First-principles data

When orthorhombic MoCoSiGe (Pmm2, No. 25) is calculated with DFT (PBE), the density of states within about 0.4 eV of the Fermi level is 0.763 states/eV per atom. When monoclinic MgSnO$_2$ (magnesium tin oxide) (Cm, No. 8) is calculated with DFT (PBE) (remark: doubtful), the density of states within about 0.4 eV of the Fermi level is 0.137 states/eV per atom. We ran rev-vdW-DF2 on monoclinic PdN$_6$H$_{12}$O$_4$ (C2/m, No. 12) (under biaxial strain of +1.2% in the (001) plane) and found that its density of states within about 0.4 eV of the Fermi level is 0.247 states/eV per atom, its energy relative to the unstrained cell is -0.132 meV/atom and its mean in-plane stress, positive in tension is 0.482 GPa. We ran PBE+D3(BJ) on monoclinic ordered WSe$_{0.75}$Te$_{1.25}$ (Pm, No. 6) and found that its density of states within about 0.4 eV of the Fermi level is 0.277 states/eV per atom.